Computed values

1. Ga6AlInN8 (Cm): LDA effective mass of electrons 0.17 m_0
2. 3R-tungsten(IV) sulfide (R3m), nanosheet, 3L: PBE+D3(BJ) effective mass of electrons 0.64 m_0